PBEsol gives the (10-10) surface of Ti6In2N (space group P-3m1) (10.2 Å film) a density of states within about 0.2 eV of the Fermi energy of 1.419 states/eV per atom. TASK predicts that a sheet of Pt4S5Te3 (space group Pm) (number of layers: 2) has a density of states within about 0.2 eV of the Fermi energy of 0.107 states/eV per atom.